Computed values

| formula | symmetry | method | result |
|---|---|---|---|
| ZnCuBa₂O₄ | No. 123 | r²SCAN+U | Cu NQCC (absolute value) 29.8 MHz; frequency of the uppermost Cu NQR line 14.9 MHz; electric field gradient V_zz at Zn -21.2 ×10²¹ V/m²; η of the EFG at Zn 0.00; Zn NQCC (absolute value) 62.6 MHz; frequency of the uppermost Zn NQR line 18.8 MHz |
| CoCa₂SbO₆ | No. 14 | r²SCAN+U | Co NQCC (absolute value) 186 MHz; frequency of the uppermost Co NQR line 39.9 MHz; electric field gradient V_zz at Sb 8.09 ×10²¹ V/m²; η of the EFG at Sb 0.30; Sb NQCC (absolute value) 106 MHz; frequency of the uppermost Sb NQR line 31.3 MHz |
| Rb2KCeBr6 | P21/c | r²SCAN+U | K NQCC (absolute value) 0.544 MHz; frequency of the uppermost K NQR line 0.294 MHz |
| TiHfCSe | No. 187 | DFT (r2SCAN) | Ti NQCC (absolute value) 3.64 MHz; frequency of the uppermost Ti NQR line 0.779 MHz; electric field gradient V_zz at C 0.31 ×10²¹ V/m²; η of the EFG at C 0.00 |
| Cu₂AgCsS₂ | No. 12 | r²SCAN+rVV10 | S NQCC (absolute value) 6.28 MHz; frequency of the uppermost S NQR line 3.17 MHz |
| CrGeNbO₆ | No. 102 | r²SCAN+U | Ge NQCC (absolute value) 13.6 MHz; frequency of the uppermost Ge NQR line 2.17 MHz; electric field gradient V_zz at Nb -4.69 ×10²¹ V/m²; η of the EFG at Nb 0.59; Nb NQCC (absolute value) 36.3 MHz; frequency of the uppermost Nb NQR line 5.87 MHz |
| Ga₂Pt₂FeMnTi₂ | No. 115 | DFT (r2SCAN) | Ga NQCC (absolute value) 5.10 MHz; frequency of the uppermost Ga NQR line 2.57 MHz |
| MnNbLaGe₂ | No. 119 | DFT (r2SCAN) | Nb NQCC (absolute value) 19.4 MHz; frequency of the uppermost Nb NQR line 3.23 MHz; electric field gradient V_zz at Mn 2.98 ×10²¹ V/m²; η of the EFG at Mn 0.00; Mn NQCC (absolute value) 23.8 MHz; frequency of the uppermost Mn NQR line 7.13 MHz |
| W₂BiLiO₈ | No. 13 | DFT (r2SCAN) | Bi NQCC (absolute value) 131 MHz; frequency of the uppermost Bi NQR line 20.5 MHz; electric field gradient V_zz at W 24.8 ×10²¹ V/m²; η of the EFG at W 0.84 |
| AgTi₂ZrN | No. 123 | DFT (r2SCAN) | Ti NQCC (absolute value) 47.5 MHz; frequency of the uppermost Ti NQR line 10.2 MHz; electric field gradient V_zz at Ag 0.53 ×10²¹ V/m²; η of the EFG at Ag 0.00; electric field gradient V_zz at N 0.40 ×10²¹ V/m²; η of the EFG at N 0.00 |
| Ga₇MgLa₂ | No. 115 | DFT (r2SCAN) | Mg NQCC (absolute value) 7.15 MHz; frequency of the uppermost Mg NQR line 2.15 MHz |
| Sc(HCO2)3 | R-3c | r²SCAN+rVV10 | H NQCC (absolute value) 0.178 MHz; frequency of the uppermost H NQR line 0.136 MHz; electric field gradient V_zz at C 4.54 ×10²¹ V/m²; η of the EFG at C 0.66; electric field gradient V_zz at O -12.6 ×10²¹ V/m²; η of the EFG at O 0.61 |
| NbSr₂RbO₅ | No. 71 | DFT (r2SCAN) | Sr NQCC (absolute value) 42.1 MHz; frequency of the uppermost Sr NQR line 6.94 MHz; electric field gradient V_zz at Nb -8.24 ×10²¹ V/m²; η of the EFG at Nb 0.73; Nb NQCC (absolute value) 63.7 MHz; frequency of the uppermost Nb NQR line 10.2 MHz |
| AlGa₂ZnSr | No. 119 | DFT (r2SCAN) | Zn NQCC (absolute value) 9.50 MHz; frequency of the uppermost Zn NQR line 2.85 MHz; electric field gradient V_zz at Ga 1.43 ×10²¹ V/m²; η of the EFG at Ga 0.14; Ga NQCC (absolute value) 5.93 MHz; frequency of the uppermost Ga NQR line 2.97 MHz |
| Mg₂NaCsAs₂ | No. 99 | r²SCAN+rVV10 | Na NQCC (absolute value) 3.31 MHz; frequency of the uppermost Na NQR line 1.66 MHz; electric field gradient V_zz at Mg -0.84 ×10²¹ V/m²; η of the EFG at Mg 0.31; Mg NQCC (absolute value) 4.06 MHz; frequency of the uppermost Mg NQR line 1.20 MHz |
| zirconium monochloride (ZrCl) | No. 164 | r²SCAN+rVV10 | Cl NQCC (absolute value) 3.19 MHz; frequency of the uppermost Cl NQR line 1.59 MHz |